DFT results

PBEsol ΔSCF on r2SCAN+rVV10 geometries gives a C atom (bonded to 3 H and Al; C-Al 1.95 Å) of intact adsorbed AlMe2(OiPr) on dried a-SiO2 with strained, exposed Si atoms and 1.4 free OH groups per nm² (coverage 0.69 per nm²) (remark: not checked against measurements; one small patch, and a learned potential made the glass; the surface is metastable, as it has a lower form; at best metastable, as a reacted form is lower) a core-level C 1s binding-energy shift (relative to C bonded to 3 H and Al in gaseous AlMe2(OiPr), 1.95 Å from its heavy neighbour) of -0.07 eV.